Relaxed structures from a DFT study of interstitial Si near the interface of Si4O5N2 on Si(001)

They can include metastable forms and reference structures, such as a clean host or a free molecule. Learned potentials proposed many of the starting structures, and made any amorphous part.

A periodic cell (H6N22O54Si155, charge -2), relaxed in r2SCAN:
237
Lattice="11.5491 0 0 0 11.5491 0 -0.5436 -0.5228 28.8671" pbc="T T T"
O 10.927 7.303 0.138
O 0.409 11.336 0.255
O 3.307 11.31 0.281
Si 9.308 3.835 0.536
O 5.129 6.018 0.54
Si 10.315 11.405 0.475
Si 4.563 7.531 0.615
Si 4.947 11.246 0.602
Si 2.206 3.559 0.653
Si 5.202 3.275 0.808
Si 9.483 7.45 0.986
Si 2.269 7.589 0.989
Si 1.853 11.343 1.088
Si 9.572 1.774 1.764
O 5.562 8.066 1.784
Si 9.56 9.578 1.939
Si 5.473 5.24 1.991
Si 1.796 5.527 1.999
Si 5.487 1.442 2.101
Si 1.843 1.813 2.207
Si 9.392 5.512 2.184
Si 5.537 9.652 2.255
Si 1.821 9.421 2.356
Si 7.594 1.699 3.2
Si 7.393 5.611 3.341
Si 11.352 1.84 3.377
Si 11.404 5.55 3.397
Si 7.617 9.643 3.354
Si 3.658 5.552 3.471
Si 11.342 9.445 3.494
Si 3.702 1.706 3.603
Si 3.695 9.552 3.713
Si 7.499 3.644 4.619
Si 7.496 7.594 4.653
Si 7.582 -0.073 4.775
Si 11.367 3.687 4.812
Si 3.699 7.497 4.848
Si 11.352 7.484 4.788
Si 11.362 11.436 4.763
Si 3.701 3.674 4.874
Si 3.646 11.432 5.029
Si 5.686 3.663 6.113
Si 9.375 3.689 6.072
Si 5.651 7.535 6.143
Si 9.39 7.508 6.093
Si 1.735 3.662 6.18
Si 1.733 7.511 6.161
Si 1.669 11.421 6.232
Si 5.669 11.415 6.189
Si 9.464 11.431 6.161
Si 5.66 1.792 7.509
Si 9.421 1.811 7.499
Si 1.738 5.589 7.532
Si 5.675 5.581 7.474
Si 9.389 5.588 7.474
Si 1.711 9.453 7.507
Si 5.614 9.461 7.511
Si 9.414 9.453 7.464
Si 1.725 1.78 7.574
Si 3.728 1.798 8.815
Si 3.731 5.559 8.812
Si 11.317 5.564 8.849
Si 11.327 9.449 8.837
Si 3.654 9.468 8.839
Si 7.53 1.749 8.915
Si 11.321 1.808 8.869
Si 7.526 5.616 8.919
Si 7.521 9.47 8.894
Si 3.682 -0.117 10.138
Si 11.263 -0.143 10.15
Si 3.66 7.5 10.14
Si 3.664 3.659 10.232
Si 11.294 7.516 10.162
Si 7.489 -0.172 10.31
Si -0.156 3.671 10.281
Si 7.515 3.67 10.256
Si 7.498 7.564 10.279
Si 1.699 -0.122 11.336
Si 1.688 7.356 11.422
Si 5.504 -0.173 11.634
Si 9.444 -0.17 11.65
Si 9.441 3.626 11.593
Si 5.581 3.67 11.604
Si 5.513 7.64 11.579
Si 9.45 7.595 11.61
Si 1.774 3.529 11.663
Si 2.57 9.382 11.989
Si 9.475 5.598 12.826
Si 5.529 5.682 12.829
Si 1.753 5.527 12.913
Si 5.559 1.744 13
Si 9.445 1.741 13.04
Si 1.742 1.473 13.095
Si 5.446 9.506 13.089
Si 9.461 9.49 13.071
Si 7.509 5.757 14.036
Si 1.839 10.299 13.951
Si -0.206 5.429 14.224
Si 3.683 5.688 14.294
Si 7.482 1.698 14.366
Si 3.684 1.771 14.441
Si -0.199 1.651 14.451
Si -0.218 9.423 14.522
Si 7.502 9.627 14.463
Si 3.812 9.478 14.844
Si 7.349 3.829 15.283
Si -0.114 7.334 15.533
Si 7.531 7.553 15.565
Si 3.623 3.803 15.719
Si -0.251 3.596 15.808
Si -0.239 -0.235 15.901
Si 3.825 -0.032 15.957
Si 3.771 7.423 15.956
Si 7.636 -0.034 16.052
Si 9.088 3.856 16.753
Si 5.65 4.412 16.8
Si 9.486 7.078 16.755
Si 1.693 6.852 16.943
Si 1.753 0.196 17.038
Si 5.823 6.75 16.95
H 1.687 1.694 17.072
Si 1.715 4.353 17.052
Si 5.644 0.003 17.38
N 9.284 5.428 17.42
Si 9.665 0.003 17.531
O 8.338 2.788 17.832
O 1.379 7.829 18.248
O 5.435 10.149 18.294
O 6.06 3.961 18.373
N 9.755 7.649 18.408
N 5.725 1.361 18.528
O 6.314 6.962 18.514
O 9.441 10.276 18.527
O 10.216 1.146 18.619
O 1.995 3.707 18.557
Si 6.945 2.631 18.666
Si 9.706 6.021 18.938
Si 1.864 -0.03 19.364
Si 9.38 8.945 19.428
O 11.144 5.469 19.458
O 3.43 8.69 19.578
Si 4.45 9.961 19.587
N 3.581 -0.082 19.66
Si 1.821 8.388 19.687
Si 4.571 1.337 19.832
Si 7.148 7.06 19.893
N 1.06 1.503 19.995
Si 1.938 3.051 20.037
N 7.8 8.665 20.049
Si 10.884 1.337 20.088
N 8.5 5.926 20.131
N 1.196 10.003 20.054
O 7.441 2.369 20.185
N 3.501 2.548 20.596
O 1.369 7.121 20.7
O 7.558 -0.286 20.843
Si 0.459 5.719 20.81
O 10.38 9.028 20.768
O 10.175 2.525 20.947
H 6.156 6.819 20.943
O 5.41 9.71 20.873
O 10.627 0.009 20.973
O 1.343 4.317 20.978
Si 7.019 9.755 21.093
Si -0.089 10.193 21.179
Si 7.061 1.206 21.275
N 5.382 1.186 21.402
Si 9.026 5.649 21.728
N 10.759 5.867 22.026
H 2.903 0.552 22.114
Si 3.882 1.641 22.096
Si 9.258 2.69 22.29
O 8.622 4.171 22.253
O 8.017 1.654 22.506
O 8.12 6.701 22.567
O 7.334 9.285 22.631
O 0.572 10.343 22.67
Si 7.244 7.821 23.316
O 5.656 7.424 23.356
O 10.186 2.484 23.588
O 3.933 2.08 23.671
H 1.294 4.764 23.707
Si 10.971 6.165 23.707
O 10.808 7.754 24.045
Si 1.022 10.885 24.15
H 7.087 4.386 24.316
N 0.874 5.47 24.299
O 3.233 8.085 24.32
O 2.525 -0.067 24.374
O 9.667 5.542 24.467
O 0.06 0.55 24.596
Si 4.717 7.512 24.671
Si 3.584 1.048 24.919
Si 10.508 1.673 24.938
N 7.844 7.749 24.919
N 0.886 9.485 25.122
N 7.119 4.952 25.153
Si 8.393 6.087 25.311
Si 10.911 8.758 25.319
O 4.926 0.28 25.404
O 4.61 6.026 25.355
O 9.796 9.921 25.398
Si 2.205 8.502 25.529
O 9.227 0.929 25.598
N 5.385 8.624 25.798
O 11.053 2.772 25.973
Si 1.36 5.551 25.953
Si 7.065 8.834 26.024
N 7.28 10.556 26
O 3.031 1.942 26.148
Si 5.741 5.142 26.152
O 1.826 7.078 26.209
Si 8.909 11.016 26.22
O 2.486 4.468 26.376
Si 5.942 -0.079 26.637
O 2.97 9.394 26.624
O 10.883 7.912 26.691
N 5.102 3.67 26.773
N 8.873 6.157 26.935
Si 3.408 3.288 27.011
N 0.013 5.258 26.989
Si 4.46 9.106 27.15
O 6.504 1.3 27.279
Si -0.378 3.617 27.336
O 6.301 6.037 27.397
Si 10.465 6.512 27.407
O 7.452 8.385 27.542
O 9.236 10.989 27.807
Si 6.083 2.75 27.912
Si 7.631 6.798 27.941
N 5.11 10.538 27.857
O 0.73 2.838 28.198
O 4.365 7.88 28.176
O 9.883 3.589 28.271
O 7.436 3.451 28.448
H 1.209 7.316 28.501
N 3.195 2.988 28.717

A periodic cell (H6N22O54Si155, charge +2), relaxed in HSE06:
237
Lattice="11.5491 0 0 0 11.5491 0 -0.5436 -0.5228 28.8671" pbc="T T T"
O 10.926 7.284 0.149
O 3.313 11.327 0.323
O 0.402 11.358 0.306
Si 10.312 11.421 0.496
Si 2.208 3.566 0.643
Si 9.309 3.835 0.55
O 5.166 6.034 0.593
Si 4.953 11.252 0.607
Si 4.586 7.542 0.656
Si 5.194 3.292 0.809
Si 9.483 7.447 0.981
Si 2.285 7.587 1.01
Si 1.856 11.356 1.111
Si 9.575 1.791 1.804
O 5.554 8.075 1.853
Si 9.566 9.579 1.944
Si 5.479 5.24 2.027
Si 1.808 5.528 2.015
Si 5.493 1.462 2.116
Si 1.854 1.833 2.219
Si 9.391 5.515 2.207
Si 5.542 9.67 2.274
Si 1.828 9.426 2.364
Si 7.593 1.725 3.242
Si 11.368 1.866 3.393
Si 7.403 5.605 3.4
Si 11.414 5.563 3.407
Si 7.63 9.657 3.367
Si 3.659 5.569 3.493
Si 11.348 9.459 3.496
Si 3.711 1.73 3.613
Si 3.696 9.577 3.723
Si 7.507 3.651 4.715
Si 7.51 7.616 4.677
Si 7.593 -0.061 4.794
Si 11.391 3.709 4.837
Si 11.366 7.502 4.787
Si 11.374 11.455 4.757
Si 3.709 3.693 4.893
Si 3.708 7.523 4.851
Si 3.649 -0.092 5.034
Si 9.429 3.706 6.136
Si 9.418 7.538 6.106
Si 1.673 -0.105 6.228
Si 9.49 -0.099 6.163
Si 1.757 3.691 6.211
Si 5.65 3.68 6.192
Si 1.745 7.542 6.159
Si 5.651 7.565 6.154
Si 5.668 11.434 6.194
Si 9.47 1.798 7.54
Si 1.755 5.638 7.547
Si 5.654 5.639 7.52
Si 9.433 5.638 7.507
Si 1.717 9.483 7.502
Si 5.626 9.49 7.519
Si 9.457 9.486 7.475
Si 1.733 1.789 7.583
Si 5.632 1.774 7.564
Si 3.655 9.507 8.835
Si 3.685 1.764 8.891
Si 7.548 1.779 8.9
Si 11.379 1.792 8.931
Si 3.704 5.644 8.884
Si 7.544 5.634 8.903
Si 11.367 5.642 8.894
Si 7.55 9.5 8.867
Si 11.369 9.496 8.87
Si 3.699 3.69 10.224
Si 7.534 3.697 10.236
Si -0.164 7.604 10.239
Si 3.664 7.614 10.22
Si 7.542 7.587 10.224
Si -0.163 -0.156 10.28
Si 3.668 -0.164 10.252
Si 7.537 -0.143 10.262
Si -0.167 3.711 10.26
Si 5.584 -0.12 11.607
Si 9.459 -0.112 11.63
Si 1.783 3.675 11.586
Si 5.613 3.696 11.586
Si 9.446 3.665 11.578
Si 1.754 7.548 11.633
Si 5.597 7.648 11.551
Si 9.466 7.599 11.577
Si 1.774 -0.129 11.666
Si 9.487 5.627 12.815
Si 5.558 5.7 12.808
Si 1.768 5.584 12.935
Si 1.758 1.794 13.027
Si 5.589 1.779 12.982
Si 9.438 1.788 13.017
Si 1.806 9.475 13.048
Si 5.71 9.536 12.999
Si 9.369 9.513 12.97
Si 7.525 5.785 14.012
Si -0.198 5.439 14.213
Si 3.712 5.658 14.261
Si -0.252 9.455 14.337
Si 7.492 1.746 14.361
Si -0.182 1.76 14.378
Si 3.691 1.84 14.382
Si 3.844 9.472 14.474
Si 7.564 9.644 14.52
Si 7.34 3.88 15.266
Si -0.146 7.363 15.507
Si 7.546 7.55 15.559
Si 3.634 3.813 15.723
Si -0.228 -0.163 15.774
Si 3.768 -0.052 15.787
Si -0.279 3.63 15.814
Si 3.793 7.427 15.85
Si 1.77 9.324 15.815
Si 7.623 0.014 16.041
Si 9.06 3.876 16.746
Si 5.637 4.442 16.786
Si 9.473 7.09 16.795
Si 1.7 6.814 16.931
Si 1.741 0.218 17.009
H 1.746 1.723 16.955
Si 1.71 4.305 17.036
Si 5.839 6.789 16.96
Si 5.593 -0.033 17.322
N 9.308 5.439 17.412
Si 9.66 -0.027 17.492
O 8.296 2.76 17.748
O 1.404 7.757 18.239
O 5.356 10.11 18.175
O 6.041 3.945 18.322
N 5.647 1.348 18.413
N 9.778 7.643 18.407
O 9.472 10.224 18.43
O 10.245 1.12 18.523
O 1.988 3.688 18.523
O 6.331 6.97 18.499
Si 6.904 2.596 18.598
Si 9.719 6.016 18.959
Si 1.851 -0.061 19.368
O 11.157 5.465 19.449
Si 9.389 8.943 19.425
O 3.425 8.664 19.519
Si 4.434 9.938 19.534
N 3.565 -0.105 19.572
Si 1.828 8.351 19.692
Si 4.542 1.321 19.789
N 1.053 1.476 19.917
Si 7.162 7.061 19.904
Si 10.874 1.314 20.036
Si 1.932 3.032 20.02
N 7.806 8.671 20.01
N 1.197 9.973 20.02
O 7.413 2.303 20.086
N 8.505 5.928 20.124
N 3.486 2.515 20.555
O 1.377 7.098 20.685
O 10.392 9.022 20.739
O 7.558 -0.305 20.802
Si 0.454 5.701 20.824
O 5.417 9.707 20.783
O 10.625 -0.028 20.878
O 10.158 2.481 20.896
O 1.33 4.287 20.942
H 6.138 6.831 20.922
Si 7.018 9.744 21.075
Si 7.054 1.182 21.229
Si -0.081 10.181 21.175
N 5.372 1.158 21.321
Si 9.026 5.65 21.744
N 10.761 5.877 22.023
H 2.916 0.51 22.063
Si 3.889 1.606 22.072
O 8.641 4.152 22.199
Si 9.262 2.669 22.267
O 7.998 1.658 22.442
O 8.089 6.707 22.527
O 7.308 9.267 22.597
O 0.577 10.37 22.643
Si 7.222 7.814 23.319
O 5.639 7.43 23.355
O 3.964 2.042 23.631
O 10.176 2.443 23.561
Si 10.967 6.169 23.722
H 1.185 4.659 23.766
O 10.814 7.749 24.073
Si 1.024 10.89 24.152
O 2.524 -0.052 24.346
H 7.089 4.361 24.345
N 0.861 5.454 24.298
O 3.238 8.089 24.327
O 9.632 5.545 24.417
O 0.056 0.547 24.588
Si 4.714 7.511 24.684
Si 3.595 1.041 24.909
Si 10.499 1.66 24.939
N 7.833 7.749 24.911
N 0.893 9.486 25.108
N 7.117 4.955 25.16
Si 8.386 6.09 25.307
Si 10.921 8.758 25.347
O 4.923 0.266 25.406
O 4.616 6.029 25.366
O 9.798 9.908 25.443
Si 2.207 8.496 25.532
O 9.225 0.914 25.598
N 5.383 8.62 25.817
O 11.028 2.772 25.969
Si 1.354 5.544 25.953
Si 7.063 8.835 26.031
N 7.28 10.555 26.02
O 3.051 1.959 26.118
Si 5.745 5.148 26.16
O 1.811 7.071 26.192
Si 8.909 11.014 26.245
O 2.482 4.468 26.376
Si 5.936 -0.08 26.644
O 10.907 7.912 26.716
O 2.964 9.364 26.65
N 5.107 3.679 26.787
N 8.886 6.165 26.924
Si 3.414 3.295 27
N 0.01 5.248 26.995
Si 4.459 9.101 27.168
O 6.482 1.3 27.291
Si -0.39 3.61 27.337
O 6.312 6.034 27.408
Si 10.474 6.51 27.413
O 7.464 8.382 27.542
O 9.23 11.017 27.837
Si 6.081 2.753 27.916
Si 7.642 6.799 27.928
N 5.101 10.542 27.87
O 0.717 2.84 28.21
O 4.389 7.906 28.235
O 9.882 3.583 28.291
O 7.428 3.432 28.49
H 1.224 7.297 28.521
N 3.195 2.998 28.715

A periodic cell (H6N22O54Si155, charge +2), relaxed in HSE06:
237
Lattice="11.5491 0 0 0 11.5491 0 -0.5436 -0.5228 28.8671" pbc="T T T"
O 10.916 7.274 0.162
O 0.391 11.346 0.319
O 3.302 11.315 0.336
Si 10.3 11.411 0.504
Si 2.199 3.555 0.649
Si 9.299 3.828 0.563
O 5.149 6.023 0.601
Si 4.942 11.241 0.616
Si 4.572 7.532 0.664
Si 5.184 3.281 0.816
Si 9.473 7.436 0.989
Si 2.272 7.578 1.018
Si 1.845 11.345 1.122
Si 9.565 1.781 1.813
O 5.537 8.061 1.867
Si 5.465 5.229 2.033
Si 1.798 5.518 2.021
Si 9.555 9.567 1.953
Si 5.481 1.451 2.124
Si 1.843 1.823 2.228
Si 9.379 5.506 2.22
Si 5.529 9.657 2.283
Si 1.817 9.414 2.376
Si 7.581 1.714 3.246
Si 11.357 1.855 3.402
Si 7.386 5.596 3.403
Si 11.407 5.55 3.413
Si 7.617 9.643 3.373
Si 3.647 5.557 3.502
Si 11.337 9.446 3.506
Si 3.7 1.719 3.622
Si 3.686 9.564 3.734
Si 7.491 3.641 4.713
Si 7.494 7.602 4.683
Si 7.58 -0.073 4.797
Si 11.381 3.698 4.845
Si 11.357 7.487 4.795
Si 11.362 11.443 4.764
Si 3.699 3.681 4.903
Si 3.697 7.509 4.862
Si 3.638 11.445 5.042
Si 9.41 3.705 6.13
Si 9.404 7.513 6.104
Si 9.475 -0.111 6.166
Si 1.748 3.68 6.222
Si 5.643 3.667 6.199
Si 1.735 7.526 6.17
Si 5.639 7.547 6.167
Si 1.662 11.43 6.236
Si 5.658 11.419 6.2
Si 9.452 1.799 7.525
Si 5.649 5.62 7.533
Si 9.414 5.622 7.521
Si 1.704 9.472 7.513
Si 5.619 9.477 7.527
Si 9.444 9.461 7.461
Si 1.719 1.774 7.592
Si 5.627 1.757 7.571
Si 1.74 5.623 7.561
Si 3.648 9.47 8.844
Si 3.679 1.767 8.897
Si 7.544 1.78 8.904
Si 11.351 1.802 8.918
Si 3.696 5.629 8.888
Si 7.529 5.625 8.931
Si 11.349 5.627 8.904
Si 7.548 9.458 8.865
Si 11.344 9.458 8.863
Si 3.659 -0.174 10.242
Si 7.62 -0.166 10.223
Si 11.288 -0.162 10.218
Si 3.682 3.682 10.24
Si 3.652 7.584 10.234
Si -0.185 3.698 10.278
Si 7.529 3.681 10.262
Si -0.191 7.58 10.252
Si 7.536 7.576 10.263
Si 1.662 -0.179 11.617
Si 5.674 -0.162 11.582
Si 9.436 3.649 11.609
Si 1.77 3.675 11.605
Si 5.594 3.703 11.599
Si 1.737 7.534 11.621
Si 5.577 7.646 11.576
Si 9.457 7.599 11.619
Si 9.459 -0.157 11.692
Si 9.48 5.614 12.837
Si 5.541 5.698 12.846
Si 3.69 -0.143 13.044
Si 5.601 1.79 13.016
Si 9.446 1.769 13.042
Si 1.743 5.584 12.964
Si 1.706 1.785 13.053
Si 1.754 9.419 13.073
Si 5.65 9.489 13.111
Si 9.439 9.483 13.063
Si 7.516 5.778 14.034
Si -0.221 5.435 14.248
Si 3.69 5.682 14.289
Si 7.503 1.72 14.405
Si -0.183 9.415 14.42
Si -0.207 1.704 14.461
Si 3.667 1.897 14.498
Si 7.574 9.632 14.54
Si 3.703 9.382 14.58
Si 7.324 3.867 15.28
Si -0.135 7.351 15.534
Si 7.532 7.539 15.587
Si -0.194 -0.239 15.818
Si -0.278 3.621 15.837
Si 3.595 3.895 15.804
Si 3.725 -0.102 15.851
Si 3.735 7.394 15.934
Si 7.629 -0.013 16.077
Si 9.055 3.859 16.757
Si 5.645 4.449 16.815
Si 9.481 7.072 16.791
Si 1.723 0.188 17.042
H 1.732 1.687 16.982
Si 5.813 6.793 16.976
Si 1.652 6.874 16.959
Si 1.659 4.381 17.102
Si 5.596 -0.039 17.339
N 9.29 5.42 17.421
Si 9.685 -0.043 17.502
O 8.288 2.741 17.753
O 1.37 7.862 18.232
O 5.346 10.109 18.195
O 6.046 3.941 18.346
N 5.641 1.346 18.426
N 9.758 7.629 18.413
O 9.464 10.219 18.448
O 10.248 1.113 18.538
O 6.309 6.973 18.517
Si 6.902 2.586 18.613
O 1.966 3.688 18.551
Si 9.7 6.005 18.966
Si 1.848 -0.052 19.392
Si 9.385 8.931 19.432
O 11.138 5.454 19.46
N 3.563 -0.103 19.6
O 3.416 8.667 19.552
Si 4.426 9.938 19.557
Si 1.812 8.375 19.701
Si 4.536 1.322 19.805
Si 7.149 7.06 19.915
N 1.045 1.48 19.952
Si 1.92 3.034 20.046
N 7.802 8.665 20.026
Si 10.868 1.313 20.053
O 7.415 2.294 20.099
N 8.489 5.921 20.136
N 1.195 9.992 20.059
N 3.48 2.519 20.572
O 1.363 7.099 20.672
O 10.389 9.018 20.747
O 7.555 -0.309 20.823
Si 0.443 5.705 20.828
O 5.416 9.706 20.802
O 10.607 -0.025 20.901
O 10.147 2.483 20.907
H 6.131 6.832 20.941
O 1.321 4.295 20.966
Si 7.015 9.739 21.088
Si 7.05 1.178 21.245
Si -0.095 10.185 21.193
N 5.37 1.165 21.337
Si 9.017 5.646 21.752
N 10.752 5.88 22.033
H 2.914 0.511 22.081
Si 3.884 1.608 22.085
O 8.636 4.15 22.219
Si 9.256 2.667 22.28
O 7.991 1.658 22.46
O 8.083 6.698 22.547
O 7.304 9.261 22.613
O 0.547 10.367 22.671
Si 7.216 7.808 23.33
O 5.631 7.424 23.369
O 3.958 2.039 23.648
O 10.173 2.433 23.572
Si 10.959 6.165 23.73
H 1.214 4.69 23.755
O 10.803 7.744 24.087
Si 1.011 10.885 24.17
N 0.852 5.452 24.31
O 3.228 8.082 24.343
O 2.514 -0.06 24.359
H 7.08 4.359 24.352
O 9.63 5.539 24.436
O 0.05 0.543 24.623
Si 4.705 7.504 24.695
Si 3.585 1.033 24.919
N 7.824 7.742 24.925
Si 10.487 1.655 24.951
N 0.883 9.479 25.128
N 7.11 4.947 25.171
Si 8.38 6.083 25.316
O 4.912 0.257 25.42
O 4.608 6.022 25.377
Si 10.912 8.751 25.36
Si 2.197 8.489 25.547
O 9.788 9.902 25.457
O 9.211 0.908 25.608
N 5.375 8.611 25.83
O 11.005 2.769 25.985
Si 1.345 5.538 25.963
Si 7.054 8.826 26.043
N 7.27 10.546 26.034
O 3.041 1.949 26.132
Si 5.738 5.141 26.169
O 1.805 7.064 26.212
Si 8.898 11.008 26.254
O 2.473 4.46 26.389
Si 5.926 -0.089 26.654
O 10.896 7.906 26.731
O 2.955 9.357 26.666
N 5.099 3.671 26.797
N 8.876 6.156 26.936
Si 3.405 3.287 27.007
N 0.002 5.243 27.008
Si 4.451 9.092 27.179
O 6.474 1.29 27.303
Si -0.401 3.607 27.349
O 6.301 6.023 27.422
Si 10.464 6.503 27.424
O 7.453 8.373 27.556
O 9.22 11.011 27.848
Si 6.073 2.744 27.924
Si 7.632 6.79 27.937
N 5.093 10.533 27.883
O 0.706 2.83 28.219
O 4.382 7.9 28.25
O 9.877 3.585 28.314
O 7.42 3.421 28.501
H 1.207 7.292 28.531
N 3.185 2.988 28.724

A periodic cell (H6N22O54Si155, charge +1, net moment 1 μB), relaxed in HSE06:
237
Lattice="11.5491 0 0 0 11.5491 0 -0.5436 -0.5228 28.8671" pbc="T T T"
O 10.921 7.286 0.146
O 3.304 11.325 0.316
O 0.396 11.358 0.301
Si 9.305 3.835 0.546
Si 10.305 11.422 0.495
Si 2.202 3.567 0.642
O 5.15 6.035 0.585
Si 4.944 11.252 0.605
Si 4.574 7.543 0.65
Si 5.187 3.292 0.807
Si 9.479 7.449 0.98
Si 2.275 7.59 1.012
Si 1.849 11.357 1.109
Si 9.569 1.792 1.801
O 5.551 8.077 1.839
Si 9.56 9.581 1.944
Si 5.469 5.242 2.021
Si 1.801 5.529 2.015
Si 5.484 1.462 2.111
Si 1.847 1.834 2.217
Si 9.386 5.516 2.201
Si 5.534 9.669 2.27
Si 1.819 9.429 2.366
Si 7.584 1.725 3.235
Si 11.36 1.867 3.393
Si 7.394 5.608 3.389
Si 11.406 5.562 3.407
Si 7.621 9.658 3.364
Si 3.653 5.569 3.491
Si 11.34 9.461 3.498
Si 3.704 1.73 3.613
Si 3.691 9.576 3.722
Si 7.495 3.653 4.701
Si 7.5 7.615 4.672
Si 7.584 -0.059 4.789
Si 11.38 3.71 4.838
Si 11.356 7.502 4.788
Si 11.365 11.457 4.76
Si 3.703 3.693 4.893
Si 3.7 7.522 4.852
Si 3.644 -0.092 5.033
Si 9.408 3.708 6.128
Si 9.405 7.538 6.104
Si 1.667 -0.104 6.228
Si 9.476 -0.096 6.163
Si 1.749 3.692 6.209
Si 5.649 3.681 6.187
Si 1.736 7.541 6.159
Si 5.646 7.564 6.154
Si 5.663 11.436 6.194
Si 9.448 1.806 7.534
Si 1.746 5.637 7.548
Si 5.653 5.636 7.519
Si 9.412 5.635 7.503
Si 1.707 9.483 7.502
Si 5.622 9.49 7.518
Si 9.441 9.486 7.471
Si 1.724 1.791 7.583
Si 5.631 1.778 7.563
Si 3.651 9.507 8.829
Si 3.684 1.768 8.885
Si 7.537 1.774 8.915
Si 11.357 1.801 8.915
Si 3.703 5.642 8.878
Si 7.534 5.643 8.918
Si 11.347 5.637 8.88
Si 7.54 9.499 8.877
Si 11.352 9.496 8.861
Si 3.663 -0.157 10.238
Si 3.69 3.691 10.225
Si 7.527 3.698 10.245
Si -0.192 7.593 10.217
Si 3.661 7.609 10.209
Si 7.536 7.596 10.249
Si 7.531 -0.15 10.284
Si -0.194 -0.141 10.253
Si -0.177 3.712 10.256
Si 1.747 -0.133 11.605
Si 5.568 -0.139 11.62
Si 9.458 -0.141 11.649
Si 1.773 3.681 11.591
Si 5.601 3.7 11.594
Si 9.441 3.663 11.586
Si 1.732 7.557 11.579
Si 9.465 7.622 11.599
Si 5.58 7.666 11.57
Si 9.489 5.632 12.813
Si 5.546 5.709 12.816
Si 1.744 5.609 12.921
Si 1.733 1.774 13.002
Si 5.583 1.771 12.98
Si 9.441 1.776 13.014
Si 1.755 9.483 12.953
Si 9.464 9.51 13.044
Si 5.691 9.54 13.061
Si 7.523 5.784 14.009
Si -0.208 5.461 14.228
Si 3.687 5.683 14.257
Si 3.688 9.485 14.35
Si -0.186 1.738 14.39
Si 7.492 1.734 14.357
Si 3.67 1.84 14.358
Si -0.126 9.44 14.38
Si 7.59 9.636 14.511
Si 7.35 3.871 15.257
Si -0.102 7.381 15.519
Si 7.564 7.546 15.56
Si 3.627 3.817 15.708
Si -0.171 -0.192 15.77
Si 3.766 -0.039 15.803
Si -0.268 3.626 15.796
Si 3.79 7.428 15.902
Si 7.642 -0.002 16.038
Si 2.342 9.396 16.337
Si 9.075 3.867 16.738
Si 5.643 4.438 16.766
Si 9.508 7.077 16.769
Si 1.67 6.77 16.945
Si 5.853 6.784 16.948
Si 1.736 0.309 17.02
H 1.715 1.812 16.971
Si 1.713 4.298 17.037
Si 5.612 -0.046 17.316
N 9.321 5.427 17.41
Si 9.701 -0.032 17.465
O 8.305 2.758 17.747
O 5.379 10.107 18.194
O 6.039 3.936 18.307
O 1.409 7.663 18.3
N 5.658 1.339 18.412
N 9.782 7.637 18.395
O 9.493 10.229 18.423
O 10.264 1.118 18.518
O 1.994 3.694 18.535
O 6.333 6.96 18.496
Si 6.909 2.593 18.587
Si 9.726 6.015 18.95
Si 1.861 -0.052 19.354
Si 9.402 8.942 19.403
O 11.16 5.468 19.463
Si 4.44 9.929 19.538
N 3.573 -0.114 19.581
O 3.436 8.648 19.562
Si 1.837 8.335 19.712
Si 4.551 1.312 19.782
N 1.059 1.482 19.939
Si 7.171 7.066 19.889
Si 10.882 1.313 20.03
Si 1.936 3.034 20.025
N 7.819 8.673 19.998
N 1.204 9.971 20.005
O 7.412 2.308 20.084
N 8.511 5.93 20.12
N 3.495 2.511 20.554
O 1.377 7.105 20.741
O 10.399 9.019 20.728
O 7.569 -0.304 20.8
Si 0.459 5.703 20.834
O 5.428 9.704 20.79
O 10.63 -0.028 20.877
O 10.156 2.478 20.892
H 6.156 6.845 20.92
O 1.338 4.291 20.956
Si 7.029 9.742 21.062
Si 7.058 1.182 21.22
Si -0.074 10.179 21.155
N 5.378 1.152 21.321
Si 9.026 5.645 21.734
N 10.757 5.869 22.03
H 2.923 0.504 22.064
Si 3.894 1.601 22.063
O 8.639 4.149 22.199
Si 9.261 2.667 22.258
O 7.998 1.656 22.439
O 8.092 6.692 22.539
O 7.321 9.261 22.588
O 0.58 10.363 22.632
Si 7.225 7.811 23.31
O 5.639 7.432 23.352
O 3.963 2.04 23.625
O 10.173 2.441 23.557
H 1.218 4.693 23.745
Si 10.96 6.165 23.721
O 10.802 7.745 24.072
Si 1.021 10.886 24.137
O 2.518 -0.054 24.344
H 7.084 4.368 24.339
N 0.857 5.457 24.299
O 3.234 8.086 24.323
O 9.635 5.539 24.433
O 0.05 0.54 24.581
Si 4.713 7.512 24.679
Si 3.591 1.041 24.9
Si 10.497 1.658 24.93
N 7.829 7.75 24.908
N 0.887 9.482 25.1
N 7.114 4.954 25.16
Si 8.383 6.091 25.305
Si 10.916 8.756 25.342
O 4.917 0.265 25.404
O 4.615 6.03 25.362
O 9.794 9.907 25.443
Si 2.202 8.495 25.526
O 9.224 0.913 25.594
N 5.378 8.621 25.813
O 11.027 2.767 25.964
Si 1.35 5.545 25.952
Si 7.058 8.835 26.026
N 7.275 10.556 26.017
O 3.047 1.96 26.111
Si 5.742 5.149 26.159
O 1.81 7.072 26.195
Si 8.904 11.014 26.243
O 2.478 4.469 26.375
Si 5.929 -0.081 26.64
O 2.959 9.369 26.64
O 10.904 7.912 26.713
N 5.102 3.68 26.784
N 8.88 6.169 26.924
Si 3.409 3.294 26.996
N 0.004 5.248 26.991
Si 4.452 9.102 27.163
O 6.475 1.3 27.287
Si -0.395 3.609 27.331
O 6.307 6.034 27.407
Si 10.468 6.511 27.41
O 7.456 8.384 27.538
O 9.224 11.017 27.835
Si 6.074 2.753 27.915
Si 7.637 6.801 27.928
N 5.094 10.541 27.866
O 0.711 2.841 28.208
O 4.376 7.904 28.225
O 9.872 3.581 28.279
O 7.422 3.431 28.486
H 1.215 7.299 28.522
N 3.188 2.996 28.71
